DFT results

We ran r²SCAN+U on cobalt metaphosphate in C2/c and found that its shear modulus of elasticity is 38 GPa and its Young's modulus is 97 GPa.
We ran r²SCAN+rVV10 on RbV3O8 in P2_1/m and found that its shear modulus of elasticity is 23 GPa and its Young's modulus is 57 GPa.
When LaNb7O12 in P2_1/c is calculated with r²SCAN, the shear modulus of elasticity is 96 GPa and the Young's modulus is 244 GPa.
We ran r²SCAN on LiCa3Ni in P2_1/m and found that its shear modulus of elasticity is 9 GPa and its Young's modulus is 24 GPa.
When YNi2Ga5 in Immm is calculated with GGA-PBEsol, the shear modulus of elasticity is 52 GPa and the Young's modulus is 134 GPa.
When Ca3NiSn3 in C2/m is calculated with r²SCAN+rVV10, the shear modulus of elasticity is 31 GPa and the Young's modulus is 79 GPa.
We ran r²SCAN+rVV10 on NiRhGe in Pnma and found that its shear modulus of elasticity is 67 GPa and its Young's modulus is 183 GPa.
When Sc5Rh2In4 in Pbam is calculated with r²SCAN, the shear modulus of elasticity is 48 GPa and the Young's modulus is 123 GPa.
We ran r²SCAN on Er2Mn2Si2C in C2/m and found that its shear modulus of elasticity is 72 GPa and its Young's modulus is 175 GPa.
We ran r²SCAN+U+rVV10 on CaMoO3 in Pnma and found that its shear modulus of elasticity is 84 GPa and its Young's modulus is 218 GPa.
We ran r²SCAN on A15 Mo3Ga and found that its shear modulus of elasticity is 127 GPa and its Young's modulus is 326 GPa.
When ScCuSi in Pnma is calculated with r²SCAN, the shear modulus of elasticity is 68 GPa and the Young's modulus is 173 GPa.
We ran r²SCAN on NiV11O18 in P1 and found that its shear modulus of elasticity is 74 GPa and its Young's modulus is 199 GPa.
When Li2HfWO6 in R3 is calculated with r²SCAN, the shear modulus of elasticity is 87 GPa and the Young's modulus is 213 GPa.
When lithium metaarsenate in C2/c is calculated with r²SCAN, the shear modulus of elasticity is 33 GPa and the Young's modulus is 83 GPa.
We ran r²SCAN on Mg3BiSb in P3m1 and found that its shear modulus of elasticity is 18 GPa and its Young's modulus is 47 GPa.
When CuInCr4Te8 in F-43m is calculated with r²SCAN, the shear modulus of elasticity is 26 GPa and the Young's modulus is 67 GPa.
When ZrSnF6 in P2/c is calculated with r²SCAN+rVV10, the shear modulus of elasticity is 27 GPa and the Young's modulus is 69 GPa.
When La3Mg2Ga9 in Immm is calculated with r²SCAN, the shear modulus of elasticity is 44 GPa and the Young's modulus is 108 GPa.
We ran r²SCAN+rVV10 on Ta8W in I4/mmm and found that its shear modulus of elasticity is 76 GPa and its Young's modulus is 205 GPa.
When CaRuO4 in Pbcn is calculated with r²SCAN, the shear modulus of elasticity is 22 GPa and the Young's modulus is 61 GPa.
When Er4UC4 in I4/m is calculated with r²SCAN, the shear modulus of elasticity is 73 GPa and the Young's modulus is 180 GPa.
We ran r²SCAN on RbTbTe2 in R-3m and found that its shear modulus of elasticity is 18 GPa and its Young's modulus is 46 GPa.
We ran r²SCAN+rVV10 on tungsten sulfoselenide in P-3m1 and found that its shear modulus of elasticity is 40 GPa and its Young's modulus is 98 GPa.